Computed values

Task: estimate the DFT-r2SCAN result for the (01-12) surface of trigonal CHf<sub>2</sub> (space group No. 164).
Answer: vacuum work function 3.39 eV

Task: estimate the DFT-r2SCAN result for the (10-10) surface of α-La.
Answer: vacuum work function 3.08 eV
In experiments on La (A3 (hexagonal), P63/mmc), the work function is 3.3 eV (thermionic emission).

Task: estimate the DFT-r2SCAN result for the (0 1 0) surface of orthorhombic Cu<sub>4</sub>Nb<sub>3</sub>Rh<sub>11</sub> (space group No. 65).
Answer: vacuum work function 4.65 eV

Q: What does DFT-PBEsol give for the (1 0 0) surface of tetragonal Co<sub>2</sub>LaP<sub>4</sub> (space group No. 139) (spin polarization neglected)?
A: The vacuum work function is 4.35 eV.